DFT results

Compound & Space group & Theory & Remark & Calculated widest gap near the Fermi level [eV] & measured \\
\hline
stannite Cu2CdSnS4 & I-42m & HSE06 & doubtful & 1.105 & optical gap = 1.37 eV \\